Computed values

[r2SCAN+rVV10] polar orthorhombic Hf0.5Zr0.5O2(111) thin film (space group Pca2_1) with iridium (111) top and bottom electrodes shorted together, 6 cation planes thick, ordered alloy, fcc Ir strained to fit the film, abrupt single-domain model, polarization counted from cubic fluorite, with 1/2 O removed and 1/2 N added for each outermost cation at its top interface, polarized toward the top interface, at the interface that the polarization points toward (remark: not checked against measurements): surface density of contacts between the film's N and the electrode's Ir = 13.3 per nm², shortest contact distance between film N and electrode Ir atoms = 2.07 Å, mean interfacial bond length between film N and electrode Ir = 2.10 Å, surface density of contacts between the film's O and the electrode's Ir = 2.2 per nm², shortest contact distance between film O and electrode Ir atoms = 2.17 Å, mean interfacial bond length between film O and electrode Ir = 2.17 Å